Computed values

## bare monoclinic HfO2(-111), O atom (bonded to C; 5.4 Å above the adsorbate-free surface's top heavy atom) of intact adsorbed W(CO)6, coverage 0.76 per nm²
r2SCAN on r2SCAN+rVV10 geometries results
O Bader charge (ground state): -1.14 e
q_Bader(O) with the core hole (hole charge included): -0.68 e
gain in QTAIM electron population of the adsorbate due to the core hole (exaggerates the charge transfer): 0.16

## α-cristobalite SiO2(101) with 4.9 single silanols per nm², surface O atom (bonded to Si, and to Ta of the adsorbate; 0.3 Å below the adsorbate-free surface's top heavy atom) beside the adsorbed product of the step O-TaCl4* + NH3 → O-TaCl3(NH2)* + HCl (earlier: TaCl5 binds at O-H and loses Cl as HCl), coverage 0.61 per nm²
r2SCAN on r2SCAN+rVV10 geometries results
remark: the product may have lower forms
O Bader charge (ground state): -1.37 e
q_Bader(O) with the core hole (hole charge included): -0.82 e

## hydroxyl-covered monoclinic ZrO2(-111) with a bridging OH density of 4.5 × 10¹⁴ cm⁻², surface O atom (bonded to H and Zr; accepting an H bond from O; 0.3 Å above the adsorbate-free surface's top heavy atom) beside intact adsorbed CO2, coverage 0.75 per nm²
r2SCAN on r2SCAN+rVV10 geometries results
remark: a bond of the surface opens
O Bader charge (ground state): -1.33 e
q_Bader(O) with the core hole (hole charge included): -0.81 e

## hexagonal La2O3 [P-3m1], Y on La's site next to a vacancy of O, charge -2, on the O site with 6 La at 2.73 Å
r²SCAN results
remark: leaves out electrons in basins with no nucleus
O Bader charge averaged over 2 atoms located 2.3 Å from the center of the defect: -1.42 e
O Bader charge (one atom, 2.9 Å from the defect center): -1.47 e
La Bader charge (one atom, 3.0 Å from the defect center): 1.92 e
La Bader charge averaged over 2 atoms located 3.1 Å from the center of the defect: 1.92 e
La Bader charge (one atom, 3.2 Å from the defect center): 1.95 e
O Bader charge averaged over 2 atoms of the type with the lower signed value among 2 types 3.3 Å from the defect center: -1.42 e

## ZrSiO4 [I41/amd], nearest-neighbor V_O–H_i pair, charge -1
r²SCAN results
remark: the vacancy's electrons may be shared out unevenly
O Bader charge (one atom, 3.9 Å from the defect center): -1.49 e
O Bader charge (one atom, 4.1 Å from the defect center): -1.50 e

## amorphous InGaZnO4 bearing 6.9 OH groups per square nanometer, surface O atom (bonded to Zn and Ga, and to Sn of the adsorbate; 0.5 Å below the adsorbate-free surface's top heavy atom) beside the adsorbed product of the step O-SnMe(NMe2)2* + H2O → O-SnMe(NMe2)(OH)* + HNMe2 (earlier: SnMe(NMe2)3 binds at O-H and loses NMe2 as HNMe2), coverage 0.86 per nm²
r2SCAN on r2SCAN+rVV10 geometries results
remark: one small patch, and a learned potential made the glass; the surface is metastable, as it has a lower form; the product may have lower forms
O Bader charge (ground state): -1.27 e
q_Bader(O) with the core hole (hole charge included): -0.78 e

## HfZrO4 [Pc], nearest-neighbor Sc_Hf–V_O pair, polar orthorhombic phase, Hf and Zr in alternate (001) planes, charge +1, on the O site with 2 Hf at 2.04 to 2.13 Å and 1 Zr at 2.17 Å, atom: O with 1 Hf at 2.05 Å, 1 Sc at 2.13 Å and 1 Zr at 2.18 Å, 2.1 Å from the defect
r²SCAN results
net Bader charge on O in the ground state: -1.35 e
Bader charge difference Δq of O (defective minus pristine crystal): -0.03 e

## bare (010)-oriented β-Ga2O3 surface, O atom (bonded to C; O-C 1.13 Å) of intact adsorbed Mo(CO)6, coverage 0.73 per nm²
r2SCAN on r2SCAN+rVV10 geometries results
remark: the surface is metastable, as it has a lower form; less sure, as electrons probably drifted into a level that the hole pulls down
q_Bader(O) with the core hole (hole charge included): -0.66 e
gain in QTAIM electron population of the adsorbate due to the core hole (exaggerates the charge transfer): 0.27

## B1 MgO, nearest-neighbor B_Mg–F_O pair, charge 0, atom: O with 1 B at 1.46 Å and 5 Mg at 2.06 to 2.33 Å, 1.5 Å from the defect
r²SCAN results
net Bader charge on O in the ground state: -1.69 e
Bader charge difference Δq of O (defective minus pristine crystal): -0.02 e

## amorphous Al2O3 bearing 7.2 OH groups per square nanometer, surface O atom (bonded to H and 2 Al; donating an H bond to O; 3.4 Å below the adsorbate-free surface's top heavy atom) beside intact adsorbed Hf(MeCp)2Me(OMe), coverage 0.45 per nm²
r2SCAN on r2SCAN+rVV10 geometries results
remark: one small patch, and a learned potential made the glass; the surface is metastable, as it has a lower form; a bond of the surface opens
O Bader charge (ground state): -1.55 e
q_Bader(O) with the core hole (hole charge included): -0.91 e

## rutile (TiO2), nearest-neighbor Mg_Ti–V_O pair, charge 0
r²SCAN results
O Bader charge (one atom, 2.0 Å from the defect center): -1.24 e
O Bader charge averaged over 2 atoms located 2.2 Å from the center of the defect: -1.19 e
O Bader charge (one atom, 2.3 Å from the defect center): -1.18 e
Ti Bader charge (one atom, 2.6 Å from the defect center): 2.26 e
O Bader charge averaged over 5 atoms located 3.0 Å from the center of the defect: -1.19 e
Ti Bader charge (one atom, 3.1 Å from the defect center): 2.26 e